DFT results

| Formula | Space group | System | Theory | Remark | Energy of substitution [eV] |
|---|---|---|---|---|---|
| 2H-TaSe2 | - | Ge_Ta, sublattice concentration 1/8 | rVV10 | - | 3.01 |
| Cd4Hg2SeTe5 | P3m1 | As_Te (site 5 of 5), sublattice concentration 1/15 | HSE06 | doubtful: it includes the strain energy of another functional's geometry | 1.41 |